Computed values

compound, space group, case, method, remark, result
cubic Y2O3, Ia-3, "Ge on Y's site, on the Y site with 6 O neighbours at a mean 2.28 Å, net spin 0 μB at charge -1 and 1 μB at charge -2, in a metastable form at charge -1", HSE06, -, mass-weighted displacement ΔQ between the charge states (-1/-2) 5.91 amu^½ Å; largest displacement of an atom between the charge states (-1/-2) 0.63 Å
the aqueous cleavage of the Si-As bond of SiF3-AsH2 (a cluster model of arsenic-doped silicon) by OH⁻, -, "3 further explicit waters, etchant at 1 mol/L, associative path", r2SCAN-D4/SMD//B3LYP-D4, "this method missed its lab check; in ωB97M-V/SMD it lies below a neighboring minimum, so is no barrier from that side", "Gibbs energy of the third transition state relative to the separated reactants (H transfer, 25 °C) -39.9 kJ/mol; Gibbs energy of the fourth transition state relative to the separated reactants (H transfer, 25 °C) -37.3 kJ/mol"
Ga2O3 in the amorphous phase, -, "O atom (neighbours Ga at 1.83 Å (which has 4 O), Ga at 1.89 Å (4 O), Ga at 1.98 Å (5 O); 2.41 Å from the defect) at interstitial H (charge -1; as H on metal; nearest metals Ga at 1.6 Å, Ga at 1.8 Å, Ga at 3.3 Å, Ga at 3.3 Å and Ga at 3.4 Å)", r2SCAN ΔSCF, "not checked against measurements; a learned potential made the glass; usually not the lowest form at this charge; without the cell's charged background, about 0.2 eV higher per unit of positive charge", core-level O 1s binding-energy shift (relative to its element's mean in the defect-free film) -0.35 eV
H3PO4-promoted aqueous hydrolysis of the Si-Si bond of Si(SiH3)2F-SiH3 (Si cluster model), -, "3 extra explicit H2O, [etchant] = 1 M, associative pathway", ωB97M-V/C-PCM//B3LYP-D4, this method missed its lab check, Gibbs energy of the product complex relative to the separated reactants (25 °C) -65.2 kJ/mol
(001)-oriented monoclinic HfO2 on amorphous SiO2, -, Hf atom (bonded to 5 O at 1.98 to 2.26 Å and 1 Hf at 3.23 Å; 1.8 Å from the defect's centre; 1.6 Å into the monoclinic HfO2 from the interface) at an O vacancy (charge 0; 0.8 Å into the monoclinic HfO2 from the interface) in a stack, PBEsol ΔSCF on HSE06 geometries, atoms' shifts narrowly missed their lab check; one small model of the interface; the frozen core made Hf's shifts 21% too large in test molecules, core-level Hf 4f binding-energy shift (relative to the mean line inside the monoclinic HfO2 without the defect) -0.29 eV; initial-state part of the Hf 4f shift (relative to the mean line inside the monoclinic HfO2 without the defect) -0.17 eV; final-state (screening) part of the Hf 4f shift (relative to the mean line inside the monoclinic HfO2 without the defect) -0.12 eV
isolated Ru atom adsorbed at the B-type ledge of Au(111) (triangular microfacet geometry), -, -, r2SCAN+rVV10, "this method missed its lab check on barriers; the adatom is metastable, as it's lower once it enters or rearranges the surface", "hopping barrier on the upper terrace 0.112 eV; hopping barrier along the step's foot 0.580 eV; Ehrlich-Schwoebel barrier by a hop (descent saddle less terrace saddle) 0.397 eV; barrier for descending the step by exchange, from its upper edge 0.033 eV; Ehrlich-Schwoebel barrier by exchange (descent saddle less terrace saddle) -0.125 eV"
a-Ga-Zn-O (cation ratio Ga:Zn = 1:2), -, "O atom (bonded to 1 Ga and 3 Zn; 3.99 Å from the defect) at an O vacancy holding one H (charge +1; as H on metal; the missing O was bonded to 1 Ga and 3 Zn; nearest metals Ga at 1.8 Å, Zn at 2.3 Å, Zn at 2.4 Å, Zn at 2.5 Å and Zn at 3.6 Å)", r2SCAN, "such values missed their lab check; a learned potential made the glass; the sign means little, as η is near 1", quadrupole coupling C_Q of ¹⁷O -3.34 MHz; field-gradient asymmetry η 0.96
Hf1 O4 Zr1, Pc, "complex of an O monovacancy and a Sc substitutional on Hf (V_O–Sc_Hf), polar orthorhombic phase, Hf and Zr in alternate (001) planes, charge 0, spin 1/2, on the O site with 2 Hf and 1 Zr at a mean 2.11 Å, about C1 symmetry, nucleus: O with 2 Hf at 2.09 to 2.34 Å and 2 Zr at 2.18 to 2.22 Å, 2.22 Å from the atom with the most spin", HSE06, -, principal ¹⁷O hyperfine value (smallest in size) -8.01 MHz; principal ¹⁷O hyperfine value (middle in size) -8.14 MHz; principal ¹⁷O hyperfine value (largest in size) -20.0 MHz; core-polarization part of the isotropic ¹⁷O hyperfine coupling 2.49 MHz
amorphous In-Ga-Zn oxide (In:Ga:Zn = 4:1:1), -, "In atom (neighbours O at 2.14, 2.21, 2.21, 2.21, 2.28 and 2.29 Å; nearest metal Ga at 3.05 Å; 3.4 Å from the defect) at interstitial H (charge +1; as a hydroxyl; nearest metals Zn at 2.3 Å, Ga at 2.5 Å, In at 2.6 Å, In at 3.4 Å and In at 3.4 Å)", LAK on r2SCAN geometries, "such values missed their lab check, which had only other elements; a learned potential made the glass; includes a lasting rearrangement of the glass", quadrupole coupling C_Q of ¹¹⁵In 199 MHz; field-gradient asymmetry η 0.81
amorphous In-Ga-Zn oxide (In:Ga:Zn = 2:3:1), -, "Zn atom (bonded to 4 O at 1.94 to 2.10 Å), defect-free, quenched sample 4", r2SCAN, such values missed their lab check; a learned potential made the glass, quadrupole coupling C_Q of ⁶⁷Zn 21.3 MHz; field-gradient asymmetry η 0.39
gaseous CH2ClI, -, name: chloroiodomethane, binary-encounter-Bethe (BEB) theory on Hartree-Fock orbitals with an ωB97M-V threshold, this method missed its lab check, peak total electron-impact ionization cross section 11.1 Å²
α-Al2O3, R-3c, "Ta substitutional on Al (Ta_Al), charge -1, spin 3/2, about C3 symmetry, nucleus: Al with 6 O at 1.79 to 2.01 Å, 3.24 Å from the atom with the most spin, mean of 3 alike", PBEsol on HSE06 geometries, -, quadrupole coupling eQVzz/h of ²⁷Al -4.94 MHz; net spin on the atom (in its Voronoi cell) 0.010 electrons
"AlN(10-10) with F singly capping each top Al and H singly capping each top N, after replacing 3.2 N per nm² with 3 F each", -, "reaction N(surface) + 3 HF(g) → 3 F(surface) + NH3(g), 0.93 nm² slab cell", HSE06//r2SCAN+rVV10, "not checked against measurements; a rebuilt layer, which a real surface needn't reach", mean reaction energy (from zero up to this coverage) -2.71 eV
gaseous Pt(NH2)(acac), -, name: (acetylacetonato)(amido)platinum, G0W0@ωB97X-D3(BJ)//ωB97X-D3(BJ), not checked against measurements, "binding energy of occupied level 25 (counted from the highest, with levels of like energy grouped) 26.1 eV; binding energy of occupied level 26 (counted from the highest, with levels of like energy grouped) 31.8 eV"
substitutional P_Si near the interface of Al2O3 with an Si(001) substrate, -, "3.2 Å deep in Si, interface 1, top Al2O3/Si(001) interface", TASK, one site in one model; shallow levels aren't counted; includes a wider rearrangement of the stack, stable charge across the gap of Si 1 e
Co(0001) with 4.8 Cl/nm² on the terrace, -, "etch step *CoCl + *Cl → CoCl2(g) (the Co is an adatom, and takes Cl from the terrace), 0.84 nm² slab cell", transition-state theory on RPBE//r2SCAN+rVV10, not checked against measurements; a lower path may exist; the products lie above the transition state; the saddle may be that of another motion; this method's largest rise lies between other states, log10 of the rate constant of crossing the barrier in s⁻¹ (25 °C) 10.2; log10 of the rate constant of crossing the barrier in s⁻¹ (250 °C) 11.3; log10 of the rate constant of crossing the barrier in s⁻¹ (600 °C) 11.9
Ru(0001) surface with a (2×2) overlayer of O in hcp hollows at 0.25 ML coverage, -, "band of the rock of CH3 bonded to N (mixed with the antisymmetric N-C stretch of CH3 bonded to N; the 3rd highest in wavenumber of 3 such; one mode per cell) at the reacting site after the step Hf(NMe2)4 → Hf(NMe2)3* + NMe2*, 1.0 nm² per periodic cell", PBEsol, such values missed their lab check in r2SCAN+rVV10; the product may have lower forms, harmonic wavenumber 999 cm-1
Co on W's site beside O on Se's site in free-standing monolayer 2H-WSe2, -, -, dielectric-dependent range-separated hybrid r2SCAN, such values missed their lab check, transition level above valence band (-1/-2) 2.39 eV; transition level below conduction band (-1/-2) 0.19 eV; transition level relative to the vacuum level (-1/-2) -3.38 eV
adsorbate-free rutile-type GeO2(110), -, "ordered monolayer of the sulfonic acid C6H6O3S (R-SO3H → RSO3* + H*, R = phenyl, H* on a surface anion), grafting density 4.2 molecules/nm², 3 per simulation cell", rev-vdW-DF2, "this kind of calculation missed its lab check; sensitive to the slab's thickness; not every molecule is bonded to the surface; protons moved, so the layer isn't quite the equation's product", "monolayer thickness (from the uncoated surface's top atom to the molecules', not counting H) 5.9 Å"
NbSi2, P6222, "dissolved Sb, rich limits set by the pure elements or spontaneous vacancies, ignoring other compounds", PBEsol on r2SCAN geometries, the same calculation in r2SCAN missed its lab check, "equilibrium activation energy of diffusion by Si vacancies, from its most stable site (Nb-rich) 2.34 eV; equilibrium activation energy of diffusion by Si vacancies, from its most stable site (Si-rich) 3.33 eV"
"O-covered Mo(110) (0.50 ML, threefold sites, 2×1)", -, "Si atom (in SiH3; bonded to 3 H, and to O of the surface) of the adsorbed product of the step SiH3(NiPr2) → SiH3* + NiPr2*, areal coverage of 0.89 per square nanometer", r2SCAN on r2SCAN+rVV10 geometries, the product may have lower forms, "Bader charge of Si (ground state) 2.75 e; Bader charge of Si (with the core hole, counting its charge) 2.07 e; adsorbate's gain of Bader electrons with the core hole (which overstates the charge transfer) 0.60"
a-In-Zn-O (cation ratio In:Zn = 2:1), -, "O atom (neighbours Zn at 2.02 Å (which has 4 O), In at 2.15 Å (6 O), Zn at 2.16 Å (4 O), In at 2.26 Å (6 O); 3.03 Å from the defect) at interstitial H (charge -1; as H on metal; nearest metals Zn at 1.6 Å, Zn at 2.2 Å, Zn at 2.7 Å, In at 2.8 Å and Zn at 3.0 Å)", r2SCAN ΔSCF, "not checked against measurements; a learned potential made the glass; usually not the lowest form at this charge; includes a lasting rearrangement of the glass; without the cell's charged background, about 0.2 eV higher per unit of positive charge", core-level O 1s binding-energy shift (relative to its element's mean in the defect-free film) -0.27 eV
β-Si3N4 (0001) surface holding 6.0 F atoms and 6.0 NH species per nm², -, "surface F atom (bonded to Si, and to Zr of the adsorbate; level with the adsorbate-free surface's top heavy atom) beside intact adsorbed ZrCl4, areal coverage of 0.67 per square nanometer", r2SCAN+rVV10, -, bond length F-Si 1.63 Å; bond length F-Zr (to the adsorbate) 2.42 Å
hydrolytic cleavage in water of the silicon–bromine bond on a halogen-etched silicon surface modeled as a Si(SiH3)3–Br cluster, -, "A-type (associative) path, +1 explicit H2O, neat water", ωB97M-V/C-PCM//B3LYP-D4, "this method missed its lab check; rough, as its top isn't a saddle", "Gibbs energy barrier at 25 °C (largest rise from the reactants or any minimum reached first) 62.5 kJ/mol; log10 of the Eyring rate per bond in s⁻¹ (25 °C, in pure water) 1.8"
intermediate of the gas-phase oxidative addition Rh(MeCp) + SiHCl3 → RhH(SiCl3)(MeCp), -, "spin multiplicity 3, containing both old and new bonds", ωB97X-D3(BJ), -, entropy at 298 K and 1 bar relative to the separated reactants -172.3 J/(mol K); total Hirshfeld charge on the first reactant's atoms 0.25 e; net spin population on the first reactant's atoms 1.85
a-InTaO_x (In:Ta = 5:1), -, -, HSE06, "a learned potential made the glass; not checked against measurements; this method's gaps are too narrow, to judge by measurements on In-Ga-Zn oxides; larger cells give narrower gaps", calculated gap with tail states 2.60 eV
SiHCl2 on Si-terminated Mo3Si(110) with 8.9 Cl atoms per nm² preadsorbed, -, slab cell with a surface area of 1.35 nm², rev-vdW-DF2, "this method missed its lab check on clean surfaces; the layer rearranges into a higher form than its reference, and a lower one may exist", "formation energy (against HCl(g), SiH4(g) and H2(g)) -0.85 eV; change in adsorption energy from the clean surface (positive if weaker) 2.00 eV"
the reactant complex of the gas-phase oxidative addition RhCl(CO) + SiHCl3 → RhH(SiCl3)Cl(CO), -, triplet, r2SCAN-D4//ωB97X-D3(BJ), not checked against measurements, enthalpy at 298 K relative to the separated reactants -46.4 kJ/mol
Sn_3 cluster on the clean GaAs(110) surface, -, "most stable cluster geometry obtained, surface reaction not included", r2SCAN+rVV10, this method missed its lab check; the flat form isn't level, binding energy per atom against isolated adatoms (positive if bound) 0.29 eV; energy to detach one atom as an isolated adatom 0.45 eV; binding energy per atom against free atoms (positive if bound) 2.95 eV
clean NiAl(110) surface, -, "ordered monolayer of the alkyne C10H18 (R-C≡CH → RCC* + ½ H2, R = octyl)", r2SCAN+rVV10 on rev-vdW-DF2 geometries, "not checked against measurements; a small difference, which magnifies errors", "reaction energy per added molecule (on going from 3.46 to 4.33 per nm², negative if favourable) -3.0 eV"
"Ge(100)-(2×1), with one OH and one H on each dimer, and every OH on the same side of the row", -, "etch step (*Ge)2(*GeH)Ge(OH) + HF(g) + HF(g) → (*Ge)(*GeH)GeF(OH) + *GeH + HF(g) (HF breaking the Ge-Ge back bond, with a second HF as the proton's relay), at the Ge that starts bonded to O at 1.80, Ge at 2.44, Ge at 2.45 and Ge at 2.52 Å, whose 2.44 Å bond breaks, 1.28 nm² cell", r2SCAN+rVV10, this method missed its lab check on barriers; the relay never takes the proton, activation barrier (from the adsorbed state) 1.95 eV; transition-state energy (relative to the separated reactants) 0.25 eV; reverse barrier (from the adsorbed products) 1.01 eV
Si2 Zr1, Cmcm, "Cl interstitial (Cl_i), a further low-energy defect structure, host Si dislodged to an off-lattice position by Cl taking its site, 2 Zr and 7 Si around the Cl atom, which lies 0.58 Å from the closest ideal Si site", r2SCAN, "rough, from a coarse k-mesh", relaxation volume 23.3 Å³